First-principles data

| compound | space group | case | method | remark | formation energy relative to that of Zn's most stable site (extreme Ni-rich limit, where a native defect costs no energy) [eV] | formation energy relative to that of Zn's most stable site (extreme Al-rich limit, where a native defect costs no energy) [eV] | formation energy relative to that of Zn's most stable site (chemical potentials midway between their two extremes) [eV] |
|---|---|---|---|---|---|---|---|
| AlNi | Pm-3m, no. 221 | substitutional Zn on the Ni site | RPBE | not checked against measurements | 1.64 | 0.00 | 0.74 |